Calculated properties

Calculations on a neutral Te-on-Bi antisite in PtBiTe (P213) (24-atom cell, from the pure elements) with PET-OMAD-S (machine-learned potential) yield a defect formation energy of 0.31 eV.

Calculations on a sheet of TiS2 (P-3m1, trigonal) (1L) with PET-OMAD-S (machine-learned potential) (remark: doubtful: it includes the strain energy of another functional's geometry) yield an E_f of -1.34 eV atom⁻¹.

Calculations on Al6GaInAs8 (P1, triclinic) with MACE-MPA-0+D3(BJ) (machine-learned potential) yield a cell volume per atom of 23.4 A^3/atom.

With PBEsol, we obtain for a neutral Li interstitial in Sn5GeSi4 (Cm) (30-atom cell, from the pure elements) a defect formation energy of -0.14 eV.

With PBE, we obtain for the ZrGa2-type Al2Ti(010) surface (slab thickness = 12.2 Å) an electronic density of states near the Fermi level (within about 0.2 eV) of 0.485 states/eV per atom.

Calculations on the rock-salt HfN(001) surface (slab thickness = 13.6 Å) with PBE yield a mean NN distance of 2.214 angstrom, a distance between the top and bottom atomic planes of the slab of 11.47 angstrom and a separation of the closest pair of atoms of 2.122 angstrom.

With PET-MAD-S 1.6+D3(BJ) (machine-learned potential), we obtain for ZrHfSi2S2 (Imma, orthorhombic) a bulk modulus B of 133 GPa.

Calculations on the (11-20) surface of Cd5SSe2Te2 (R3m) (4.5 Å film) with PBE+D3 (remark: doubtful: it includes the strain energy of another functional's geometry) yield a γ_surf of 0.33 J/m².

Calculations on substitutional Se on the S site (SeS) in galena (PbS) (on 1 of 16 sublattice sites) with PBE yield an a of 6.027 angstrom, an avg. dopant–NN distance (6 neighbors) of 3.059 angstrom and a relative variation of the volume per atom of 0.680 %.

Calculations on the TaAlO4(001) surface (C2/m, monoclinic) (slab thickness = 6.1 Å) with PBEsol yield a conduction band minimum below the vacuum level of 2.51 eV.

With PBE, we obtain for the (0001) surface of hcp Ni (P63/mmc) (14.3 Å film) an electronic density of states near the Fermi level (within about 0.2 eV) of 2.084 states/eV per atom, a spin polarisation near the Fermi level of -83.29 % and a maximum spin magnetic moment on a single atom of 0.648 μB.

Calculations on Ni4CoFeB6 (Cm, monoclinic) with PET-OMat-S (machine-learned potential) yield an E_f of -0.27 eV atom⁻¹.

Calculations on a neutral vacant Si site (VSi) (site 1 of 7) in ordered Ge0.3Si0.7 (Cm, monoclinic) (supercell of 30 atoms, under silicon-rich conditions) with SevenNet-l3i5 (machine-learned potential) yield a defect formation energy of 2.50 eV.

Calculations on the (10-10) surface of hexagonal FeGe (P6/mmm) (15.6 Å film) with LDA yield an electronic density of states near the Fermi level (within about 0.2 eV) of 1.010 states/eV per atom, a spin polarisation near the Fermi level of -47.39 % and a maximum spin magnetic moment on a single atom of 1.273 μB.

Calculations on substitutional Se on the B site (SeB) in TiHfBN (R3m, rhombohedral) (doped with 25% selenium) with rSCAN yield an electronic density of states near the Fermi level (within about 0.4 eV) of 0.338 states/eV per atom.

With PBE, we obtain for the AlCsBr4(001) surface (Pnma, orthorhombic) (slab thickness = 15.4 Å) an IP of 7.01 eV.

Calculations on the PaC2(001) surface (I4/mmm, tetragonal) (slab thickness = 15.2 Å) with r2SCAN yield a γ_surf of 1.71 J/m².

Calculations on Li2NaSb (P63mc, hexagonal) with LDA yield a m_h* (harmonic average over directions) of 0.411 m₀, a max. Γ phonon freq. (computed cell) of 363.5 cm-1, a ΔE_mix vs. P63/mmc Na3Sb and P63/mmc Li3Sb of 26.22 meV atom⁻¹, a Hill-averaged shear modulus G_H of 20.05 GPa, an E_VRH of 48.64 GPa and a Poisson's ratio ν_H in the Hill approximation of 0.213.

Calculations on substitutional Sn on the Mg site (SnMg) in ZnMg2O3 (P-3m1, trigonal) (biaxially strained by +1.2% in the (0001) plane ({111} in cubic notation), substituted fraction 1/8) with PET-OMAD-S (machine-learned potential) yield a substitution energy E_sub of 5.89 eV.

With PBEsol, we obtain for the ordered Ga0.5Al0.5N(110) surface (P4/mmm, tetragonal) (slab thickness = 14.5 Å) a conduction band minimum below the vacuum level of 3.67 eV.

Calculations on the (110) surface of MoPAs (Cmc21) (12.4 Å film) with PET-OMat-S (machine-learned potential) yield a γ_surf of 1.51 J/m².

Calculations on a neutral Cd-on-Mg antisite in MgCdTe2 (P-4m2) (32-atom cell, from the pure elements) with r2SCAN yield a defect formation energy of 0.99 eV.

Calculations on ordered Sc0.25Al0.75N (P-43m, cubic) with PBE yield a calculated band gap E_g of 3.25 eV.

With LDA, we obtain for the Ir2TaZrSi2(100) surface (Pmn21, orthorhombic) (slab thickness = 5.8 Å) a calculated band gap E_g of 0.00 eV.

With LDA, we obtain for substitutional Al on the Pb site (AlPb) in PbGe (F-43m, cubic) (doped with 12.5% aluminum) an electronic density of states near the Fermi level (within about 0.4 eV) of 0.183 states/eV per atom.

Calculations on Y3InN4 (Pm-3m) with rev-vdW-DF2 yield a ΔE_mix vs. Fm-3m YN and Fm-3m InN of 20.53 meV atom⁻¹.

With r2SCAN, we obtain for substitutional Ga on the Pt site (GaPt) in PtCoSi2 (Pmn21, orthorhombic) (on 1 of 8 sublattice sites) (remark: doubtful: it includes the strain energy of another functional's geometry) a substitution energy E_sub of 2.83 eV.

With PBE+D3, we obtain for the (11-20) surface of Ga2AlP3 (P3m1) (3.8 Å film) a γ_surf of 0.80 J/m².

With PBEsol, we obtain for the MoZrP(10-10) surface (P-62m, hexagonal) (slab thickness = 17.9 Å) an electronic density of states near the Fermi level (within about 0.2 eV) of 0.515 states/eV per atom.

Calculations on a neutral native Sn interstitial (Sn(i)) in SnMg2SiN4 (I-4, tetragonal) (relative to the pure elements, supercell of 32 atoms) with PW91 (remark: doubtful: it includes the strain energy of another functional's geometry) yield a defect formation energy of 8.58 eV.

Calculations on the CdBa2As2(100) surface (Cmc21, orthorhombic) (slab thickness = 4.6 Å) with WC (remark: doubtful: it includes the strain energy of another functional's geometry) yield a γ_surf of 0.60 J/m².

With PBE, we obtain for Bi substituting for Ge (site 2 of 4) in SnSi3Ge4 (P3m1) (1 in 16) an electronic density of states near the Fermi level (within about 0.4 eV) of 0.162 states/eV per atom.